{"formula": "splitting of adsorbed BH2N(C(CH3)(NCH3))(CH3) into surface-bound BH2 and N,N'-dimethylacetamidinate fragments on the (10-15) face of ruthenium", "case": "Me-amd: N,N'-dimethylacetamidinate", "xc": "RPBE//rev-vdW-DF2", "activation energy from the adsorbed reactant [eV]": 0.41, "saddle-point energy with respect to the gaseous reactant [eV]": -1.12}
{"formula": "OH(a) → H(a) + O(a) dissociation step on the Mo(321) facet", "xc": "RPBE//rev-vdW-DF2", "activation energy from the adsorbed reactant [eV]": 1.02}